{"formula": "W diffusion along the coincidence interface of Rh(111) with Si-terminated 3C-SiC(111)", "case": "matched at 4:3 surface cells, rotated by 30°, SiC strained by 0.7% and 0.7%", "xc": "RPBE", "remark": "the same calculation in r2SCAN missed its lab check; an idealized interface", "relative energy of substitutional W, referenced to the most stable W state there [eV]": 0.00, "excess energy of the W_Rh–V_Rh defect complex over the most favorable W state there [eV]": 1.22}
{"formula": "Ta5N6", "sg": "P63/mcm", "case": "Re_Ta defect, lowest-energy inequivalent site", "xc": "r²SCAN", "net Bader charge of rhenium [e]": 1.23, "μ(Re) [Bohr magnetons]": 0, "Ω_rel [Å3]": 0.1, "closest Re-N contact [Å]": 2.18, "closest Re-Ta contact [Å]": 2.74}
{"formula": "H in an interstitial position in amorphous In-Ga-Sn-Zn oxide (In:Ga:Sn:Zn = 2:1:1:2)", "case": "structure 5, 145 atoms per cell, E_F = E_C, μ = ½E(H2)", "xc": "HSE", "remark": "a learned potential made the glass; the activation energy is too high, to judge by measurements on In-Ga-Zn oxides", "E_form,min + E_mig (long-range), charge +1 [eV]": 0.01}
{"formula": "polar orthorhombic ZrO2 (space group Pca2_1) with 3.12% of the cations replaced by Y and 1.56% of the anions replaced by H", "case": "zero pressure, one Zr31YO63H SQS", "xc": "r²SCAN", "mean strain-clamped static permittivity, electronic plus ionic": 25.7, "static dielectric constant for E ∥ a (long axis), clamped cell": 21.6, "clamped static relative permittivity along b": 27.5, "κ along the polar axis c (static, fixed strain)": 27.9}
{"formula": "β-Si3N4", "sg": "P63/m", "case": "Si on N's site next to Si on N's site, charge +1, spin 1/2, on the N site with 3 Si at a mean 1.73 Å and the N site with 3 Si at a mean 1.73 Å, about C3 symmetry, nucleus: Si with 4 Si at 2.20 to 2.43 Å, part of the defect, 2.43 Å from the atom with the most spin", "xc": "HSE", "remark": "this charge is never the stable one; the isotropic part lacks core polarization", "isotropic part of the ²⁹Si hyperfine tensor [MHz]": -56.6, "anisotropic ²⁹Si hyperfine constant b (A∥ = a + 2b) [MHz]": -42.7}
{"formula": "Ag", "sg": "Fm-3m", "case": "in tension along [111], other stresses relaxed", "xc": "r²SCAN", "lateral strain ε_lat normal to the plane containing the load axis and [1-10] at 1% longitudinal tensile strain [%]": -0.3, "lateral strain ε_lat normal to the plane containing the load axis and [1-10] at 2.5% longitudinal tensile strain [%]": -0.7, "lateral strain ε_lat normal to the plane containing the load axis and [1-10] at 5% longitudinal tensile strain [%]": -1.3, "lateral strain ε_lat normal to the plane containing the load axis and [1-10] at 7.5% longitudinal tensile strain [%]": -1.7}
{"formula": "fully H-covered Ge(111) surface (one terminal H per first-layer Ge)", "case": "band of the Ge-H stretch of GeH bonded to three Ge (5 modes per cell) at the reacting site before the step Ge-H* + SiMe3(NMe2) → Ge-SiMe3* + HNMe2, 1.2 nm² per periodic cell", "xc": "rev-vdW-DF2", "intensity-weighted band center in the harmonic approximation [cm^-1]": 1958}
{"formula": "amorphous In-Zn oxide (In:Zn = 1:5)", "case": "In atom (bonded to 5 O at 2.09 to 2.22 Å), defect-free, quenched sample 3", "xc": "r²SCAN", "remark": "such values missed their lab check, which had only other elements; a learned potential made the glass", "indium-115 quadrupolar coupling C_Q [MHz]": 148, "quadrupolar asymmetry": 0.42}
{"formula": "gas-phase dissociation Ti(SiMe3)(OMe)3⁺ (rearranged) → Ti(OMe)3⁺ + SiMe3", "xc": "ωB97M-V//ωB97X-D3(BJ)", "remark": "not checked against measurements", "fragmentation energy at 0 K [eV]": 3.53}
{"formula": "4H-SiC(0001) with a monolayer of H (one on each outermost Si atom)", "case": "etch step (*C)3Si(OH) + H2O(g) + H2O(g) → (*C)2Si(OH)2 + *CH + H2O(g) (H2O breaking the Si-C back bond, with a second H2O as the proton's relay), A_cell = 0.98 nm²", "xc": "r2SCAN+rVV10", "remark": "on the hexagonally stacked one of this polytype's two terraces", "pre-reaction highest occupied energy level of the slab with respect to vacuum [eV]": -6.02, "lowest unoccupied orbital energy of the initial slab on the absolute vacuum scale [eV]": -3.20}
{"formula": "w-GaN:Cr with Cr at 16.7% of cation sites", "case": "zero pressure, one Ga40Cr8N48 SQS", "xc": "GGA-PBEsol", "remark": "not checked against measurements", "cell length a [Å]": 3.188, "lattice constant c [Å]": 5.172}
{"formula": "amorphous Ga-Zn oxide (Ga:Zn = 1:1)", "case": "O atom (bonded to 2 Ga and 1 Zn at 1.84 to 1.98 Å), defect-free, quenched sample 6", "xc": "HSE06 on r2SCAN geometries", "remark": "such values missed their lab check; a learned potential made the glass", "oxygen-17 quadrupolar coupling C_Q [MHz]": 5.36}